Computed values

| Compound | Space group | Case | Functional | a-axis length [Å] | Lattice parameter c [Å] | Density [g/cm^3] | Average nearest-neighbour interatomic distance [Å] | d_min(Mo–first shell) [Å] | Longest Mo bond length in the first coordination shell [Å] |
|---|---|---|---|---|---|---|---|---|---|
| W4Mo3 | No. 166 | -2.4% biaxial strain in the (0001) plane | r2SCAN | 4.364 | 19.62 | 15.76 | 2.686 | 2.685 | 2.805 |